Calculated properties

According to DFT (r2SCAN), SrMg<sub>4</sub>Sn<sub>2</sub> in P4<sub>2</sub>/mnm has a modulus of elasticity in shear of 24 GPa and an elastic modulus (E) of 61 GPa.
At the DFT (r2SCAN) level, Ni<sub>2</sub>GaS<sub>3</sub> in Cc shows a modulus of elasticity in shear of 30 GPa and an elastic modulus (E) of 80 GPa.
According to r²SCAN+rVV10, pyrochlore yttrium dititanate has a modulus of elasticity in shear of 112 GPa and an elastic modulus (E) of 286 GPa.
According to DFT (r2SCAN), Lu(SeO<sub>3</sub>)Cl in Pnma has a modulus of elasticity in shear of 25 GPa and an elastic modulus (E) of 64 GPa.
At the r²SCAN+rVV10 level, Ba<sub>3</sub>Au<sub>2</sub>O in Cmcm shows a modulus of elasticity in shear of 9 GPa and an elastic modulus (E) of 25 GPa.
At the r²SCAN+rVV10 level, KSrVO<sub>4</sub> (potassium strontium vanadate) in P2<sub>1</sub>2<sub>1</sub>2<sub>1</sub> shows a modulus of elasticity in shear of 37 GPa and an elastic modulus (E) of 94 GPa.
At the DFT (r2SCAN) level, CuSc<sub>5</sub>Se<sub>4</sub> in I4/m shows a modulus of elasticity in shear of 51 GPa and an elastic modulus (E) of 126 GPa.
At the r²SCAN+rVV10 level, Ag<sub>2</sub>MgGeS<sub>4</sub> in I-4 shows a modulus of elasticity in shear of 15 GPa and an elastic modulus (E) of 41 GPa.